Q: What does r2SCAN+rVV10 with HSE06 band edges give for cubic FeCo(110) on a tetragonal SnO₂(100) substrate (remark: this method failed a lab check: a barrier's change between two metals on one substrate)?
A: The Schottky barrier height for electrons is -0.346 eV and the Schottky barrier height for holes is 3.20 eV.

Q: What does r2SCAN+rVV10 with HSE06 band edges give for CrB-type NiB(010) on a tetragonal GeO₂(100) substrate (remark: this method failed a lab check: a barrier's change between two metals on one substrate)?
A: The Schottky barrier height for electrons is -0.0550 eV and the Schottky barrier height for holes is 3.80 eV.